According to r²SCAN-D4/SMD//B3LYP-D4, the Si-Si bond-breaking attack of HF2⁻(aq) on the SiH(OH)2-SiH3 cluster model of silicon (3 additional explicit water molecules, 1 M etchant, associative mechanism) (remark: this method missed its lab check) has a G_rel of the product complex (25 °C, reference: infinitely separated reactants) of -115.1 kJ/mol. At the RPBE//rev-vdW-DF2 level, the reaction Al(Me-amd)(CH3)2* → Al(CH3)2* + Me-amd* on Al-terminated RuAl(100) (Me-amd: N,N'-dimethylacetamidinate) shows an E_TS − E_IS, with the adsorbed reactant as initial state of 0.42 eV and an E_TS relative to the gas-phase reactant of 0.45 eV. According to HSE06, the point defect Si_Al in α-Al2O3 (charge 0, spin 1/2, about C3 symmetry, nucleus: O with 4 Al at 1.86 to 1.98 Å, 4.15 Å from the atom with the most spin, mean of 3 alike) (remark: this charge is never the stable one) has a net p-electron spin within the atom's projector augmented-wave sphere of 0.002 electrons. According to PBEsol, BaPd4B in Pnma (r2SCAN structure, axes b < a < c) has a ballistic conductance per unit area across the (111) plane of 0.274 ×10¹⁵ S/m². According to HSE06, an O atom (bonded to 3 Hf at 2.04 to 2.19 Å; 1.8 Å into the orthorhombic HfO2 from the interface) in a stack of orthorhombic HfO2(100) slab supported on non-crystalline SiO2 (remark: one small model of the interface) has a ground-state IAO charge of O of -0.79 e. According to rev-vdW-DF2 on r²SCAN+rVV10 geometries, the reaction Si-C + H2O → Si-OH + H-C of one molecule with one Si-C bond in organosilicate glass (SiCOH) with CH2 as a quarter of its bridges (modelled as Si32C16O48H32) (lowest found in a search over such bonds) (remark: the same calculation in r2SCAN+rVV10 missed its lab check on reaction energies; the glass is a bond-switching model) has an energy of the product minus that of the free molecule plus the empty glass of -1.05 eV. At the r²SCAN + transition-state theory level, interstitial H in amorphous In-Ga-Zn oxide (In:Ga:Zn = 1:4:1) (174-atom sample no. 2) (remark: a learned potential made the glass; not checked against measurements) shows a ratio of proton to deuteron diffusion coefficients at 100 °C of 2.3, a ratio of proton to deuteron diffusion coefficients at 200 °C of 1.8, a ratio of proton to deuteron diffusion coefficients at 300 °C of 1.7 and a ratio of proton to deuteron diffusion coefficients at 400 °C of 1.6. According to r²SCAN+rVV10 on rev-vdW-DF2 geometries, an ordered monolayer of the thiol C6H5F9S (R-SH → RS* + ½ H2, R = 1H,1H,2H,2H-perfluorohexyl) on clean tungsten (110) surface (remark: this kind of calculation missed its lab check) has an optimal packing density among 2.36, 2.83 and 3.54 (lowest energy per molecule) of 2.36 molecules/nm².